DFT results

orthorhombic Bi$_{4}$S$_{3}$OTe$_{2}$ (C222) was studied in SevenNet-l3i5 (machine-learned potential) (remark: doubtful: the cell and its end members may not have kept one structure), where its formation energy referenced to the I4/mmm phases of Bi$_{2}$O$_{2}$Te and Bi$_{2}$S$_{2}$Te equals 41.89 meV/atom.